Computed values

crystal; space group; system; theory; remark; result
intermetallic Li2PdGa; F-43m; after r2SCAN structural relaxation; PBEsol + Boltzmann transport with a constant relaxation time; "the same calculation in r2SCAN missed its lab check on Hall coefficients for a constant mean free path; the mean Hall coefficient's sign depends on the scattering that is assumed"; ordinary R_H (295 K, B → 0) 0.550 ×10⁻¹⁰ m³/C
LaPt2Si2; P4/nmm; r2SCAN structure; r²SCAN + Boltzmann transport with a constant mean free path; "this method missed its lab check; the mean Hall coefficient's sign depends on the scattering that is assumed; so anisotropic that a polycrystal's value can lie far from the mean"; "low-field ordinary Hall constant at 295 K for a field applied along the a direction (positive if hole-like) -1.82 ×10⁻¹⁰ m³/C; ordinary weak-field Hall coefficient at 295 K with the field along the c axis (negative for electron-like carriers) 0.814 ×10⁻¹⁰ m³/C; ordinary Hall effect (OHE) coefficient averaged over orientations at 295 K (weak field, negative for electrons) -0.940 ×10⁻¹⁰ m³/C"
Rh4Pb5; Fmmm; r2SCAN structure, axes a < b < c; PBEsol + Boltzmann transport with a constant relaxation time; "the same calculation in r2SCAN missed its lab check on Hall coefficients for a constant mean free path; a component's sign depends on the scattering that is assumed"; "low-field ordinary Hall constant at 295 K for a field applied along the a direction (positive if hole-like) -1.16 ×10⁻¹⁰ m³/C; 295 K ordinary Hall coeff. (low field, B along b, − for electrons, + for holes) 3.15 ×10⁻¹⁰ m³/C; ordinary weak-field Hall coefficient at 295 K with the field along the c axis (negative for electron-like carriers) 3.13 ×10⁻¹⁰ m³/C; ordinary Hall effect (OHE) coefficient averaged over orientations at 295 K (weak field, negative for electrons) 1.71 ×10⁻¹⁰ m³/C"
nickel phosphide NiP; Pbca; r²SCAN meta-GGA geometry, axes labelled b, c, a from longest to shortest; r²SCAN + Boltzmann transport with a constant mean free path; "this method missed its lab check; the mean Hall coefficient's sign depends on the scattering that is assumed; the bands' parts of the mean Hall coefficient nearly cancel, so unequal scattering could change even its sign"; "low-field ordinary Hall constant at 295 K for a field applied along the a direction (positive if hole-like) 7.88 ×10⁻¹⁰ m³/C; 295 K ordinary Hall coeff. (low field, B along b, − for electrons, + for holes) 1.21 ×10⁻¹⁰ m³/C; ordinary weak-field Hall coefficient at 295 K with the field along the c axis (negative for electron-like carriers) -7.71 ×10⁻¹⁰ m³/C; ordinary Hall effect (OHE) coefficient averaged over orientations at 295 K (weak field, negative for electrons) 0.460 ×10⁻¹⁰ m³/C"
scandium rhodium carbide ScRh3C; Pm-3m; after r2SCAN structural relaxation; HSE06 + Boltzmann transport with a constant mean free path; "the same calculation in r2SCAN missed its lab check; its Fermi surface is small, so slight doping could change this greatly"; ordinary R_H (295 K, B → 0) -8.75 ×10⁻¹⁰ m³/C
intermetallic La3Ir2; R-3; after r2SCAN structural relaxation; r²SCAN+SOC + Boltzmann transport with a constant relaxation time; "the same calculation in r2SCAN missed its lab check on Hall coefficients for a constant mean free path; the structure isn't fully relaxed"; "low-field ordinary Hall constant at 295 K for a field applied along the a direction (positive if hole-like) 3.14 ×10⁻¹⁰ m³/C; ordinary weak-field Hall coefficient at 295 K with the field along the c axis (negative for electron-like carriers) -12.4 ×10⁻¹⁰ m³/C; ordinary Hall effect (OHE) coefficient averaged over orientations at 295 K (weak field, negative for electrons) -2.04 ×10⁻¹⁰ m³/C"
intermetallic TiRe; Pm-3m; after r2SCAN structural relaxation; LAK + Boltzmann transport with a constant relaxation time; the same calculation in r2SCAN missed its lab check on Hall coefficients for a constant mean free path; ordinary R_H (295 K, B → 0) 1.29 ×10⁻¹⁰ m³/C
costibite CoSbS; Pmn2_1; crystal structure from r²SCAN, cell edges a, b, c in order of increasing length; r²SCAN + Boltzmann transport with a constant mean free path; "this method missed its lab check; its Fermi surface is small, so slight doping could change this greatly; it has a gap, or nearly one, in some functional, so may be no metal; a component's sign depends on the scattering that is assumed; the bands' parts of the mean Hall coefficient nearly cancel, so unequal scattering could change even its sign"; "low-field ordinary Hall constant at 295 K for a field applied along the a direction (positive if hole-like) -95.8 ×10⁻¹⁰ m³/C; 295 K ordinary Hall coeff. (low field, B along b, − for electrons, + for holes) 164 ×10⁻¹⁰ m³/C; ordinary weak-field Hall coefficient at 295 K with the field along the c axis (negative for electron-like carriers) 140 ×10⁻¹⁰ m³/C; ordinary Hall effect (OHE) coefficient averaged over orientations at 295 K (weak field, negative for electrons) 69.4 ×10⁻¹⁰ m³/C"
Lu3Ni2Ge3; Cmcm; r2SCAN structure, axes a < b < c; PBEsol + Boltzmann transport with a constant relaxation time; "the same calculation in r2SCAN missed its lab check on Hall coefficients for a constant mean free path; so anisotropic that a polycrystal's value can lie far from the mean"; "low-field ordinary Hall constant at 295 K for a field applied along the a direction (positive if hole-like) -3.72 ×10⁻¹⁰ m³/C; 295 K ordinary Hall coeff. (low field, B along b, − for electrons, + for holes) 5.39 ×10⁻¹⁰ m³/C; ordinary weak-field Hall coefficient at 295 K with the field along the c axis (negative for electron-like carriers) 12.2 ×10⁻¹⁰ m³/C; ordinary Hall effect (OHE) coefficient averaged over orientations at 295 K (weak field, negative for electrons) 4.64 ×10⁻¹⁰ m³/C"
intermetallic CaSn3; Pm-3m; after r2SCAN structural relaxation; PBEsol + Boltzmann transport with a constant mean free path; "the same calculation in r2SCAN missed its lab check; the lattice has imaginary phonons at 295 K in one or more functionals"; ordinary R_H (295 K, B → 0) 2.87 ×10⁻¹⁰ m³/C
rhodium selenide Rh3Se8; R-3; after r2SCAN structural relaxation; PBEsol + Boltzmann transport with a constant mean free path; "the same calculation in r2SCAN missed its lab check; so anisotropic that a polycrystal's value can lie far from the mean"; "low-field ordinary Hall constant at 295 K for a field applied along the a direction (positive if hole-like) -16.6 ×10⁻¹⁰ m³/C; ordinary weak-field Hall coefficient at 295 K with the field along the c axis (negative for electron-like carriers) -12.1 ×10⁻¹⁰ m³/C; ordinary Hall effect (OHE) coefficient averaged over orientations at 295 K (weak field, negative for electrons) -15.1 ×10⁻¹⁰ m³/C"
niobium boride Nb3B4; Immm; crystal structure from r²SCAN, cell edges a, b, c in order of increasing length; r²SCAN+SOC + Boltzmann transport with a constant relaxation time; the same calculation in r2SCAN missed its lab check on Hall coefficients for a constant mean free path; "low-field ordinary Hall constant at 295 K for a field applied along the a direction (positive if hole-like) -3.22 ×10⁻¹⁰ m³/C; 295 K ordinary Hall coeff. (low field, B along b, − for electrons, + for holes) -0.310 ×10⁻¹⁰ m³/C; ordinary weak-field Hall coefficient at 295 K with the field along the c axis (negative for electron-like carriers) -1.33 ×10⁻¹⁰ m³/C; ordinary Hall effect (OHE) coefficient averaged over orientations at 295 K (weak field, negative for electrons) -1.62 ×10⁻¹⁰ m³/C"
lutetium rhodium germanide Lu4Rh7Ge6; Im-3m; after r2SCAN structural relaxation; LAK + Boltzmann transport with a constant mean free path; "the same calculation in r2SCAN missed its lab check; the mean Hall coefficient's sign depends on the scattering that is assumed"; ordinary R_H (295 K, B → 0) 4.75 ×10⁻¹⁰ m³/C
Sb; Pm-3m; after r2SCAN structural relaxation; PBEsol + Boltzmann transport with a constant mean free path; "the same calculation in r2SCAN missed its lab check; without dispersion, so weakly bound layers or chains may lie too far apart; the lattice has imaginary phonons at 295 K in one or more functionals"; ordinary R_H (295 K, B → 0) 0.098 ×10⁻¹⁰ m³/C
intermetallic LuRhSn; P-62m; after r2SCAN structural relaxation; r²SCAN+SOC + Boltzmann transport with a constant relaxation time; the same calculation in r2SCAN missed its lab check on Hall coefficients for a constant mean free path; "low-field ordinary Hall constant at 295 K for a field applied along the a direction (positive if hole-like) 1.83 ×10⁻¹⁰ m³/C; ordinary weak-field Hall coefficient at 295 K with the field along the c axis (negative for electron-like carriers) 9.80 ×10⁻¹⁰ m³/C; ordinary Hall effect (OHE) coefficient averaged over orientations at 295 K (weak field, negative for electrons) 4.49 ×10⁻¹⁰ m³/C"
CsCl-type PdLi; -; after r2SCAN structural relaxation; PBEsol + Boltzmann transport with a constant relaxation time; the same calculation in r2SCAN missed its lab check on Hall coefficients for a constant mean free path; ordinary R_H (295 K, B → 0) -1.31 ×10⁻¹⁰ m³/C